Relaxed structures from a DFT study of Ge on Ga's site at the As core of the 30° Shockley partial in GaAs (F-43m)

They can include metastable forms and reference structures, such as a clean host or a free molecule. Learned potentials proposed many of the starting structures, and made any amorphous part.

The defect in the dipole's cell (As288Ga287Ge, charge +1), relaxed in r2SCAN:
576
Lattice="21.4436 -19.6645 0.9696 20.3312 19.6645 -0.8532 0 0 16.0337" pbc="T T T"
As 12.498 9.413 -0.361
Ga 28.723 10.219 -0.287
As 17.199 6.134 -0.184
As 24.152 6.119 -0.153
Ga 19.521 6.941 -0.151
Ga 26.458 6.932 -0.206
As 19.491 9.394 -0.164
As 26.427 9.385 -0.21
Ga 14.836 10.22 -0.233
Ga 21.808 10.203 -0.158
As 14.858 12.678 -0.206
Ga 24.114 13.469 -0.152
As 21.914 2.849 -0.072
Ga 17.266 3.683 -0.118
Ga 24.22 3.667 -0.098
As 21.805 12.659 -0.123
Ga 17.19 13.488 -0.132
As 24.134 15.926 -0.078
Ga 22.027 0.397 0.045
As 17.252 15.944 -0.047
Ga 19.582 16.776 -0.02
As 12.969 -0.456 0.142
Ga 15.217 0.414 0.054
Ga 26.861 -2.859 0.236
Ga 12.989 -2.92 0.288
As 29.294 -6.937 0.402
As 31.643 -3.586 0.395
Ga 10.729 -6.308 0.469
Ga 31.625 -6.067 0.495
As 10.757 -3.895 0.475
As 8.392 -7.01 0.595
Ga 6.099 -2.927 0.716
Ga 34 -2.807 0.861
As 6.138 -0.446 0.858
Ga 3.907 0.417 0.962
As 41.224 -0.424 1.099
Ga 38.933 0.412 1.16
As 4.208 2.894 1.208
As 34.163 -0.366 1.278
Ge 6.573 3.689 1.265
As 6.634 6.153 1.362
Ga 34.489 3.747 1.506
As 34.525 6.189 1.536
Ga 9.016 6.931 1.56
Ga 11.333 10.254 1.618
As 11.439 2.808 1.691
As 32.191 2.993 1.675
As 13.696 6.135 1.722
Ga 29.908 6.993 1.672
As 29.891 9.433 1.694
As 9.586 -0.624 1.767
Ga 13.76 3.681 1.801
Ga 27.68 3.675 1.85
As 27.622 6.132 1.79
Ga 16.027 6.95 1.806
As 16.005 9.405 1.785
As 22.962 9.386 1.842
Ga 18.331 10.214 1.838
Ga 25.272 10.197 1.803
As 25.263 12.65 1.834
As 18.434 2.857 1.91
As 25.383 2.853 1.91
Ga 20.749 3.67 1.92
As 20.682 6.122 1.862
Ga 22.995 6.933 1.852
As 18.342 12.67 1.874
Ga 20.662 13.486 1.892
As 23.219 -0.422 2.047
As 30.043 -0.41 1.955
Ga 25.52 0.401 2.009
As 20.71 15.943 1.976
Ga 23.025 16.77 1.956
As 16.278 -0.415 2.113
Ga 11.772 0.39 2.08
Ga 18.578 0.408 2.069
As 18.732 -16.788 2.209
Ga 21.039 -15.951 2.177
As 21.042 -3.685 2.19
Ga 16.41 -2.869 2.217
Ga 23.355 -2.872 2.191
As 21.1 -13.498 2.251
Ga 16.494 -12.667 2.312
Ga 23.412 -12.674 2.261
As 16.499 -10.218 2.335
As 23.444 -10.222 2.289
Ga 18.806 -9.402 2.291
Ga 25.768 -9.412 2.331
As 18.787 -6.951 2.274
As 25.767 -6.958 2.305
Ga 21.098 -6.136 2.257
As 14.117 -3.704 2.307
As 28.052 -3.68 2.284
Ga 30.373 -2.821 2.321
Ga 14.155 -6.159 2.352
Ga 28.092 -6.134 2.378
Ga 9.558 -3.018 2.409
Ga 32.17 0.653 2.377
As 30.444 -10.26 2.484
Ga 11.875 -9.442 2.466
As 11.861 -6.998 2.495
As 32.792 -6.936 2.536
Ga 7.234 -6.21 2.615
As 7.253 -3.762 2.669
Ga 7.488 0.379 2.738
Ga 35.137 -6.15 2.757
As 35.19 -3.693 2.842
Ga 37.546 -2.89 2.936
As 2.833 -0.421 2.977
Ga 0.546 0.419 3.034
As 37.79 -0.436 3.146
Ga 35.507 0.366 3.243
As 7.773 2.818 3.256
As 35.618 2.856 3.46
Ga 10.194 3.611 3.606
As 10.17 6.084 3.604
Ga 33.377 6.989 3.561
Ga 31.084 3.845 3.69
As 31.05 6.26 3.679
Ga 12.51 6.94 3.703
As 12.498 9.411 3.651
Ga 28.737 10.219 3.718
As 14.932 2.854 3.847
As 28.842 2.859 3.842
As 17.194 6.127 3.827
Ga 26.466 6.944 3.8
As 19.493 9.394 3.844
As 26.432 9.396 3.797
Ga 14.833 10.225 3.777
As 14.849 12.685 3.806
As 21.918 2.852 3.934
Ga 17.26 3.673 3.895
Ga 24.222 3.668 3.908
As 24.16 6.122 3.854
Ga 19.518 6.939 3.859
Ga 21.811 10.208 3.85
As 21.818 12.666 3.884
Ga 17.182 13.489 3.881
Ga 24.131 13.484 3.856
As 24.182 15.947 3.929
Ga 22.062 0.401 4.042
Ga 28.914 0.378 3.979
As 17.235 15.945 3.973
Ga 19.562 16.774 3.994
As 19.767 -0.418 4.064
As 26.628 -0.424 4.057
Ga 15.062 0.409 4.088
As 22.191 -16.782 4.168
Ga 17.577 -15.962 4.231
Ga 24.51 -15.931 4.22
As 17.577 -3.689 4.218
As 24.531 -3.693 4.219
Ga 19.879 -2.869 4.185
As 12.736 -0.436 4.201
As 17.636 -13.503 4.299
As 24.572 -13.485 4.272
Ga 19.942 -12.678 4.266
As 19.961 -10.223 4.292
As 26.953 -10.226 4.344
Ga 22.274 -9.406 4.29
As 15.326 -6.963 4.341
As 22.263 -6.954 4.271
Ga 17.629 -6.141 4.28
Ga 24.584 -6.145 4.294
Ga 12.942 -2.888 4.301
Ga 26.849 -2.867 4.253
Ga 26.898 -12.685 4.357
As 13.048 -10.24 4.438
Ga 15.346 -9.411 4.352
As 29.299 -6.933 4.408
As 31.66 -3.584 4.399
Ga 29.287 -9.403 4.464
Ga 10.671 -6.146 4.488
Ga 31.631 -6.065 4.501
As 10.638 -3.664 4.501
As 8.384 -6.996 4.604
Ga 6.171 -2.909 4.72
As 6.42 -0.437 4.821
Ga 34.041 -2.845 4.854
Ga 4.09 0.411 4.94
Ga 32.256 0.648 4.861
As 41.154 -0.424 5.128
Ga 38.864 0.416 5.201
As 4.242 2.87 5.217
As 34.381 -0.432 5.274
Ga 6.569 3.699 5.28
As 6.649 6.15 5.373
Ga 34.511 3.752 5.484
As 34.533 6.193 5.544
As 32.229 2.973 5.638
Ga 8.992 6.944 5.569
Ga 11.334 10.263 5.628
As 11.379 2.787 5.715
As 13.681 6.117 5.737
Ga 29.903 7.002 5.71
As 29.889 9.44 5.714
Ga 13.727 3.654 5.813
Ga 27.671 3.68 5.828
As 27.617 6.136 5.798
Ga 16.017 6.939 5.815
As 16 9.396 5.791
As 22.961 9.385 5.85
Ga 18.329 10.208 5.845
Ga 25.27 10.194 5.813
As 25.257 12.645 5.848
As 30.244 -0.352 5.948
As 18.44 2.857 5.917
As 25.376 2.853 5.919
Ga 20.753 3.67 5.927
As 20.684 6.122 5.869
Ga 22.997 6.932 5.858
As 18.344 12.664 5.878
Ga 20.664 13.484 5.896
Ga 18.596 0.408 6.041
Ga 25.483 0.4 6.047
As 20.717 15.942 5.973
Ga 23.031 16.777 5.951
As 16.304 -0.42 6.061
As 23.193 -0.425 6.075
As 18.719 -16.786 6.219
Ga 21.033 -15.951 6.188
As 21.039 -3.686 6.205
Ga 16.411 -2.873 6.21
Ga 23.351 -2.874 6.204
As 21.096 -13.497 6.261
Ga 16.5 -12.664 6.319
Ga 23.409 -12.666 6.281
As 16.501 -10.215 6.348
As 23.446 -10.215 6.298
Ga 18.807 -9.401 6.303
Ga 25.774 -9.408 6.343
As 18.785 -6.95 6.288
As 25.776 -6.95 6.312
Ga 14.16 -6.162 6.347
Ga 21.096 -6.137 6.27
As 14.119 -3.709 6.286
As 28.076 -3.66 6.288
Ga 30.402 -2.784 6.319
Ga 11.625 0.381 6.272
Ga 11.875 -9.446 6.442
As 11.864 -7.004 6.437
Ga 28.104 -6.12 6.385
As 30.453 -10.251 6.493
As 32.792 -6.929 6.547
Ga 7.227 -6.218 6.633
Ga 9.524 -3.013 6.626
As 7.225 -3.775 6.715
Ga 35.133 -6.144 6.778
As 35.176 -3.687 6.879
As 2.871 -0.418 6.914
Ga 37.527 -2.877 6.957
Ga 0.58 0.421 6.991
Ga 7.355 0.433 6.952
As 37.708 -0.417 7.201
As 9.518 -0.618 7.258
Ga 35.411 0.444 7.333
As 7.76 2.854 7.282
As 35.602 2.902 7.48
Ga 10.15 3.613 7.634
As 10.158 6.089 7.609
Ga 33.37 6.993 7.567
Ga 31.087 3.726 7.675
As 31.07 6.179 7.677
Ga 12.495 6.942 7.71
As 12.498 9.412 7.658
Ga 28.722 10.221 7.73
As 28.815 2.883 7.839
As 17.198 6.134 7.834
Ga 26.458 6.933 7.811
As 26.426 9.385 7.807
Ga 14.835 10.219 7.784
As 14.858 12.678 7.811
Ga 29.001 0.439 7.912
As 21.914 2.849 7.946
As 14.946 2.854 7.851
Ga 17.263 3.683 7.898
Ga 24.22 3.667 7.919
As 24.152 6.119 7.865
Ga 19.521 6.941 7.866
As 19.491 9.394 7.853
Ga 21.807 10.205 7.858
As 21.806 12.66 7.894
Ga 17.19 13.489 7.884
Ga 24.115 13.473 7.865
As 24.137 15.929 7.94
As 26.701 -0.411 8.033
As 17.252 15.944 7.97
Ga 19.582 16.776 7.996
As 19.724 -0.416 8.082
Ga 15.216 0.415 8.07
Ga 22.027 0.397 8.062
As 22.188 -16.783 8.174
Ga 17.579 -15.957 8.246
Ga 24.509 -15.948 8.194
As 17.56 -3.684 8.229
As 24.542 -3.686 8.225
Ga 19.865 -2.867 8.195
As 12.97 -0.455 8.159
As 17.636 -13.5 8.31
As 24.583 -13.495 8.27
Ga 19.943 -12.678 8.276
Ga 26.913 -12.684 8.342
As 19.966 -10.223 8.301
Ga 22.279 -9.403 8.301
As 22.27 -6.951 8.279
Ga 17.617 -6.138 8.291
Ga 24.591 -6.139 8.3
Ga 12.987 -2.918 8.305
Ga 26.862 -2.858 8.253
As 13.027 -10.221 8.447
As 26.951 -10.225 8.358
Ga 15.335 -9.411 8.361
As 15.311 -6.958 8.353
As 29.295 -6.933 8.418
As 31.644 -3.584 8.411
Ga 29.284 -9.403 8.47
Ga 10.729 -6.308 8.487
Ga 31.625 -6.063 8.512
As 10.758 -3.898 8.494
As 8.391 -7.009 8.612
Ga 6.099 -2.905 8.736
Ga 34.001 -2.806 8.877
As 6.139 -0.427 8.877
Ga 3.901 0.442 8.982
As 41.224 -0.424 9.114
Ga 38.934 0.412 9.176
As 4.218 2.885 9.221
As 34.164 -0.364 9.295
Ga 6.574 3.693 9.282
As 6.638 6.148 9.384
Ga 34.491 3.747 9.523
As 34.525 6.189 9.553
Ga 8.982 6.94 9.574
Ga 11.332 10.261 9.635
As 11.426 2.812 9.7
As 32.192 2.994 9.692
As 13.692 6.134 9.739
Ga 29.908 6.993 9.688
As 29.891 9.433 9.71
As 9.585 -0.624 9.783
Ga 13.745 3.679 9.815
As 27.622 6.132 9.807
Ga 16.023 6.949 9.823
As 16.003 9.404 9.802
Ga 25.271 10.197 9.82
As 18.431 2.857 9.927
As 25.383 2.853 9.927
Ga 20.746 3.669 9.937
Ga 27.681 3.675 9.867
As 20.681 6.122 9.878
Ga 22.994 6.933 9.869
As 22.962 9.387 9.859
Ga 18.33 10.214 9.855
As 18.341 12.669 9.891
As 25.263 12.65 9.851
Ga 20.66 13.485 9.909
As 30.044 -0.409 9.971
Ga 25.521 0.4 10.026
As 20.709 15.942 9.993
Ga 23.023 16.77 9.972
As 16.277 -0.414 10.131
As 23.22 -0.422 10.064
Ga 11.767 0.397 10.092
Ga 18.576 0.409 10.086
As 18.728 -16.788 10.226
Ga 21.035 -15.954 10.193
As 21.043 -3.684 10.207
Ga 16.409 -2.867 10.234
Ga 23.356 -2.873 10.208
As 21.101 -13.5 10.268
Ga 16.495 -12.668 10.329
Ga 23.417 -12.677 10.278
As 23.446 -10.223 10.306
Ga 18.807 -9.403 10.308
Ga 25.769 -9.408 10.349
As 18.787 -6.951 10.291
As 25.767 -6.954 10.323
Ga 21.098 -6.136 10.274
As 14.116 -3.703 10.325
As 28.053 -3.678 10.301
Ga 30.374 -2.82 10.337
As 16.5 -10.218 10.352
Ga 14.154 -6.158 10.37
Ga 28.093 -6.132 10.395
Ga 9.556 -3.014 10.425
Ga 32.171 0.654 10.394
As 30.451 -10.252 10.501
Ga 11.875 -9.443 10.484
As 11.861 -6.999 10.513
As 32.795 -6.93 10.552
Ga 7.233 -6.205 10.631
As 7.251 -3.758 10.685
Ga 35.138 -6.147 10.774
Ga 7.498 0.412 10.759
As 35.192 -3.69 10.859
Ga 37.547 -2.889 10.953
As 2.83 -0.427 10.988
Ga 0.546 0.42 11.051
As 37.792 -0.436 11.163
Ga 35.508 0.367 11.26
As 7.799 2.828 11.279
As 35.618 2.856 11.478
Ga 10.171 3.597 11.624
As 10.167 6.078 11.609
Ga 33.378 6.988 11.578
Ga 31.085 3.845 11.706
As 31.05 6.26 11.696
Ga 12.499 6.939 11.716
As 12.498 9.411 11.666
Ga 28.736 10.219 11.734
As 17.192 6.126 11.843
Ga 26.466 6.944 11.816
As 26.432 9.396 11.813
Ga 14.832 10.224 11.794
As 14.848 12.685 11.823
As 14.923 2.856 11.864
As 21.918 2.851 11.95
As 28.842 2.859 11.858
Ga 17.254 3.673 11.912
Ga 24.221 3.668 11.925
As 24.16 6.122 11.87
Ga 19.516 6.938 11.875
As 19.491 9.393 11.861
Ga 21.809 10.207 11.867
As 21.817 12.665 11.9
Ga 17.181 13.489 11.898
Ga 24.13 13.482 11.872
As 24.18 15.944 11.944
Ga 28.914 0.379 11.996
As 17.234 15.945 11.991
Ga 19.561 16.773 12.01
As 19.766 -0.418 12.081
As 26.628 -0.423 12.074
Ga 15.059 0.411 12.105
Ga 22.062 0.401 12.059
As 22.181 -16.782 12.189
Ga 17.578 -15.962 12.249
Ga 24.502 -15.946 12.192
As 17.577 -3.689 12.234
As 24.532 -3.693 12.237
Ga 19.878 -2.869 12.202
As 12.733 -0.434 12.214
As 17.636 -13.504 12.316
As 24.579 -13.493 12.283
Ga 19.942 -12.68 12.28
Ga 26.908 -12.676 12.339
As 19.962 -10.225 12.309
Ga 22.275 -9.405 12.305
As 22.263 -6.953 12.288
Ga 17.629 -6.14 12.296
Ga 24.585 -6.145 12.312
Ga 12.94 -2.885 12.318
Ga 26.849 -2.867 12.27
As 26.95 -10.219 12.366
Ga 15.346 -9.411 12.368
As 15.326 -6.963 12.358
As 29.299 -6.93 12.425
As 31.661 -3.582 12.416
As 13.048 -10.241 12.455
Ga 29.285 -9.4 12.475
Ga 10.67 -6.145 12.505
Ga 31.631 -6.063 12.517
As 10.637 -3.662 12.518
As 8.384 -6.996 12.619
Ga 6.167 -2.909 12.736
As 6.412 -0.437 12.829
Ga 34.042 -2.844 12.87
Ga 4.085 0.409 12.948
Ga 32.257 0.648 12.878
As 41.153 -0.425 13.144
Ga 38.864 0.415 13.219
As 4.242 2.87 13.208
As 34.381 -0.431 13.291
Ga 6.571 3.693 13.257
As 6.65 6.145 13.37
Ga 34.511 3.752 13.502
As 34.533 6.193 13.561
Ga 8.992 6.941 13.568
Ga 11.333 10.262 13.64
As 11.375 2.787 13.734
As 32.229 2.973 13.655
As 13.681 6.117 13.75
Ga 29.903 7.002 13.726
As 29.889 9.44 13.73
Ga 13.724 3.655 13.835
Ga 27.671 3.68 13.845
As 27.617 6.136 13.815
Ga 16.016 6.939 13.831
As 16 9.396 13.807
Ga 25.27 10.192 13.829
As 18.439 2.857 13.932
As 25.376 2.853 13.936
Ga 20.752 3.669 13.943
As 20.684 6.121 13.885
Ga 22.996 6.931 13.874
As 22.961 9.384 13.866
Ga 18.329 10.208 13.862
As 25.257 12.643 13.865
As 18.344 12.664 13.895
Ga 20.664 13.484 13.912
As 30.244 -0.352 13.965
As 20.716 15.942 13.99
Ga 23.032 16.774 13.965
As 16.302 -0.42 14.077
As 23.193 -0.424 14.092
Ga 18.595 0.408 14.058
Ga 25.483 0.4 14.064
As 18.719 -16.786 14.241
Ga 21.033 -15.953 14.205
As 21.039 -3.686 14.222
Ga 16.411 -2.873 14.227
Ga 23.351 -2.874 14.221
As 21.096 -13.498 14.278
Ga 16.5 -12.665 14.335
Ga 23.408 -12.667 14.277
As 23.446 -10.216 14.313
Ga 18.807 -9.402 14.318
As 18.785 -6.95 14.305
As 25.776 -6.95 14.333
Ga 21.096 -6.137 14.286
As 14.119 -3.709 14.302
As 28.076 -3.66 14.306
Ga 30.402 -2.784 14.336
Ga 11.63 0.385 14.288
As 16.501 -10.216 14.365
Ga 25.773 -9.408 14.358
Ga 14.16 -6.162 14.363
Ga 28.104 -6.12 14.401
As 30.453 -10.253 14.505
Ga 11.875 -9.446 14.458
As 11.864 -7.003 14.454
As 32.792 -6.93 14.563
Ga 7.228 -6.222 14.648
Ga 9.522 -3.009 14.641
As 7.226 -3.779 14.727
Ga 35.133 -6.145 14.794
As 35.176 -3.687 14.895
As 2.869 -0.417 14.926
Ga 37.527 -2.877 14.974
Ga 0.577 0.418 15.008
Ga 7.339 0.41 14.966
As 37.707 -0.418 15.219
As 9.517 -0.609 15.275
As 7.765 2.86 15.304
Ga 35.41 0.444 15.351
As 35.601 2.902 15.498
As 10.165 6.094 15.617
Ga 33.37 6.993 15.584
Ga 10.184 3.625 15.672
Ga 31.086 3.726 15.692
As 31.069 6.179 15.694
Ga 12.506 6.945 15.725
Ga 29.001 0.439 15.929
As 14.949 2.853 15.868
As 28.814 2.883 15.856
As 26.7 -0.412 16.05
As 19.724 -0.416 16.098
As 22.199 -16.785 16.197
Ga 24.517 -15.936 16.169
As 17.56 -3.685 16.245
As 24.541 -3.686 16.242
Ga 19.865 -2.867 16.211
Ga 17.578 -15.957 16.265
As 17.635 -13.5 16.327
As 24.573 -13.49 16.281
Ga 19.942 -12.677 16.291
Ga 26.9 -12.695 16.317
As 19.964 -10.223 16.318
Ga 22.277 -9.404 16.315
As 22.269 -6.951 16.295
Ga 17.617 -6.138 16.307
Ga 24.59 -6.139 16.318
As 26.953 -10.235 16.378
Ga 15.334 -9.411 16.377
As 15.311 -6.959 16.369
As 13.027 -10.221 16.464
Ga 29.285 -9.408 16.481
